Calculated properties

Task: estimate the RPBE result for the tetragonal rutile SnO2 (100) surface (11.9 Å thick film).
Answer: surface formation energy 0.84 J/m2

Task: estimate the DFT (LDA) result for the (001) surface of TiO2(B) (space group C2/m) (12.5 Å film) (remark: doubtful: it includes the strain energy of another functional's geometry).
Answer: surface formation energy 0.77 J/m2
In experiments on TiO2 (rutile, P42/mnm), the mean surface energy is 2.2 J/m² (surface enthalpy).

Q: What does vdW-DF give for the PdNiGe2 (010) surface (space group P21/m) (3.5 Å thick film) (remark: doubtful: it includes the strain energy of another functional's geometry)?
A: The surface formation energy is 0.75 J/m2.

Q: What does r²SCAN+rVV10 give for the Cu (110) surface (space group Fm-3m) (8.8 Å thick film)?
A: The surface formation energy is 2.12 J/m2.
As measured, Cu (Fm-3m) has a mean surface energy of 1.67 J/m² (near melting point).

Q: What does DFT-PBE give for the TaW2CN2 (010) surface (space group Amm2) (4.4 Å thick film)?
A: The surface formation energy is 2.71 J/m2.

Q: What does DFT-PBEsol give for the Al2CS (11-20) surface (space group R-3m) (8.0 Å thick film) (remark: doubtful: it includes the strain energy of another functional's geometry)?
A: The surface formation energy is 1.74 J/m2.

Task: estimate the DFT-PBE result for the ordered Cd0.5Zn0.5S0.5Se0.5 (11-20) surface (space group R3m) (8.0 Å thick film) (remark: doubtful: it includes the strain energy of another functional's geometry).
Answer: surface formation energy 0.25 J/m2

Task: estimate the PET-OMAD-S (machine-learned potential) result for the TiNbC2 (10-10) surface (space group R-3m) (5.4 Å thick film).
Answer: surface formation energy 3.93 J/m2

Task: estimate the DFT-PBEsol result for the Hf2CH (11-20) surface (space group R-3m) (4.9 Å thick film).
Answer: surface formation energy 2.87 J/m2

Q: What does PET-OMat-S (machine-learned potential) give for the SrCu2Ga (11-20) surface (space group R-3m) (4.2 Å thick film)?
A: The surface formation energy is 0.83 J/m2.

Task: estimate the DFT (r2SCAN) result for the CaB6 (110) surface (space group Pm-3m) (14.7 Å thick film).
Answer: surface formation energy 3.14 J/m2

Q: What does WC give for the MnCo (11-20) surface (space group P-6m2) (8.5 Å thick film) (remark: doubtful: it includes the strain energy of another functional's geometry)?
A: The surface formation energy is 4.17 J/m2.

Task: estimate the MACE-MPA-0 (machine-learned potential) result for the ordered Sc0.5In0.5N (11-20) surface (space group R-3m) (4.9 Å thick film).
Answer: surface formation energy 1.82 J/m2

Q: What does revTPSS give for the (001) surface of rutile MgF2 (space group P42/mnm) (7.7 Å film) (remark: doubtful: it includes the strain energy of another functional's geometry)?
A: The surface formation energy is 1.02 J/m2.

Q: What does DFT-PBEsol give for the FeCoNi (010) surface (space group Imm2) (7.0 Å thick film)?
A: The surface formation energy is 2.80 J/m2.

Q: What does DFT (LDA) give for the tetragonal HfO2 (100) surface (10.8 Å thick film) (remark: doubtful: it includes the strain energy of another functional's geometry)?
A: The surface formation energy is 1.47 J/m2.

Task: estimate the DFT-PBE result for the ZrGeTe (100) surface (space group P4/nmm) (5.8 Å thick film).
Answer: surface formation energy 1.21 J/m2

Task: estimate the DFT (LDA) result for the MnGe (001) surface (space group P213) (9.4 Å thick film) (remark: doubtful: it includes the strain energy of another functional's geometry).
Answer: surface formation energy 1.88 J/m2

Q: What does PET-OMAD-S (machine-learned potential) give for the GeSi2N4 (010) surface (space group P21/m) (7.5 Å thick film)?
A: The surface formation energy is 2.55 J/m2.

Q: What does RPBE give for the Mg2LaTaO6 (11-20) surface (space group R-3) (8.4 Å thick film) (remark: doubtful: it includes the strain energy of another functional's geometry)?
A: The surface formation energy is 0.69 J/m2.

Task: estimate the PET-MAD-S 1.6 (machine-learned potential) result for the L12 YIn3 (111) surface (7.9 Å thick film).
Answer: surface formation energy 0.83 J/m2

Task: estimate the DFT (LDA) result for the ordered AlP0.4As0.6 (100) surface (space group I-4m2) (4.0 Å thick film) (remark: doubtful: it includes the strain energy of another functional's geometry).
Answer: surface formation energy 0.80 J/m2

Task: estimate the DFT-PBE result for the ordered Cd0.5Hg0.5S0.5Se0.5 (11-20) surface (space group R3m) (6.5 Å thick film).
Answer: surface formation energy 0.24 J/m2

Q: What does MACE-MPA-0 (machine-learned potential) give for the AlNbO4 (010) surface (space group Pbcn) (16.9 Å thick film)?
A: The surface formation energy is 0.91 J/m2.